Simulation summary

Q: What does LAK ΔSCF on r2SCAN geometries give for a Zn atom (with a share of the trapped electrons; neighbours O at 2.01, 2.04 and 2.08 Å; nearest metal Zn at 2.50 Å; 1.87 Å from the defect) at an O vacancy holding one H (charge -1; as H on metal; the missing O was bonded to 4 Zn; nearest metals Zn at 1.6 Å, Zn at 1.8 Å, Zn at 1.9 Å, Zn at 2.1 Å and Zn at 2.9 Å) in amorphous Ga-Zn-O with Ga:Zn = 1:2 (remark: not checked against measurements; a learned potential made the glass; it may ionize in a larger cell; metals trap two of the electrons, and in HSE06 such forms are almost never as stable as charge +1; without the cell's charged background, about 0.2 eV higher per unit of positive charge)?
A: The Zn 2p core-level shift (CLS) from the mean Zn binding energy in the pristine film is -0.30 eV.

Task: estimate the LAK ΔSCF on r2SCAN geometries result for a Zn atom (neighbours O at 1.95, 1.95, 1.95 and 2.05 Å; nearest metal In at 2.92 Å) in amorphous In-Ga-Zn oxide (In:Ga:Zn = 5:1:3) (defect-free, quenched sample 1) (remark: not checked against measurements; a learned potential made the glass).
Answer: Zn 2p core-level shift (CLS) from the mean Zn binding energy in the pristine film 0.15 eV

Task: estimate the r2SCAN ΔSCF result for a Zn atom (neighbours O at 1.88, 1.92, 1.98 and 2.11 Å; nearest metal Zn at 3.00 Å) in melt-quenched amorphous InGaZnO4 (quench rate 270 K/ps) (pristine structure from quench run 7) (remark: not checked against measurements; a learned potential made the glass).
Answer: Zn 2p core-level shift (CLS) from the mean Zn binding energy in the pristine film 0.00 eV

Q: What does r2SCAN ΔSCF give for a Zn atom (neighbours O at 1.92 and 1.92 Å; H at 1.55 Å; nearest metal Zn at 2.90 Å; 1.55 Å from the defect) at an O vacancy holding two H (charge 0; as two H on metals; the missing O was bonded to 1 In and 2 Zn; nearest metals Zn at 2.2 Å, In at 2.2 Å, Zn at 2.4 Å, In at 2.9 Å and Zn at 3.2 Å) in amorphous oxide with a metal composition of In:Ga:Zn = 2:1:3 (remark: not checked against measurements; a learned potential made the glass)?
A: The Zn 2p core-level shift (CLS) from the mean Zn binding energy in the pristine film is 1.02 eV.

Task: estimate the HSE06 ΔSCF on r2SCAN geometries result for a Zn atom (neighbours O at 1.94, 1.94, 1.98 and 2.07 Å; nearest metal Ga at 2.97 Å; 2.38 Å from the defect) at interstitial H (charge +1; as a hydroxyl; nearest metals Zn at 2.4 Å, Zn at 2.5 Å, In at 2.6 Å, Zn at 2.7 Å and Zn at 3.0 Å) in amorphous oxide with a metal composition of In:Ga:Zn = 1:3:2 (remark: not checked against measurements; a learned potential made the glass; without the cell's charged background, about 0.2 eV higher per unit of positive charge).
Answer: Zn 2p core-level shift (CLS) from the mean Zn binding energy in the pristine film 0.04 eV

Q: What does r2SCAN ΔSCF give for a Zn atom (with a share of the trapped electrons; neighbours O at 1.94, 1.95 and 1.99 Å; nearest metal Zn at 2.58 Å; 2.07 Å from the defect) at an O vacancy (charge 0; the missing O was bonded to 4 Zn; nearest metals Zn at 1.5 Å, Zn at 1.7 Å, Zn at 2.0 Å, Zn at 2.1 Å and Zn at 2.8 Å) in amorphous Ga-Zn-O with Ga:Zn = 1:5 (remark: not checked against measurements; a learned potential made the glass)?
A: The Zn 2p core-level shift (CLS) from the mean Zn binding energy in the pristine film is 0.46 eV.

Q: What does HSE06 ΔSCF on r2SCAN geometries give for a Zn atom (neighbours O at 1.88, 1.89 and 1.97 Å; nearest metal Zn at 2.95 Å; 2.38 Å from the defect) at an O vacancy (charge +2; the missing O was bonded to 1 In and 3 Zn; nearest metals In at 2.0 Å, Zn at 2.4 Å, Zn at 2.4 Å, Zn at 2.5 Å and Zn at 3.1 Å) in amorphous In-Ga-Zn oxide (In:Ga:Zn = 1:1:4) (remark: not checked against measurements; a learned potential made the glass; without the cell's charged background, about 0.2 eV higher per unit of positive charge)?
A: The Zn 2p core-level shift (CLS) from the mean Zn binding energy in the pristine film is 1.20 eV.

Q: What does HSE06 ΔSCF on r2SCAN geometries give for a Zn atom (neighbours O at 1.91, 1.93, 2.06 and 2.11 Å; nearest metal Zn at 2.74 Å; 3.86 Å from the defect) at an O vacancy (charge +2; the missing O was bonded to 1 Ga and 2 Zn; nearest metals Ga at 1.9 Å, Zn at 2.9 Å, Ga at 2.9 Å, Zn at 3.0 Å and Zn at 3.1 Å) in amorphous Ga-Zn oxide (Ga:Zn = 2:1) (remark: not checked against measurements; a learned potential made the glass; without the cell's charged background, about 0.2 eV higher per unit of positive charge)?
A: The Zn 2p core-level shift (CLS) from the mean Zn binding energy in the pristine film is 0.20 eV.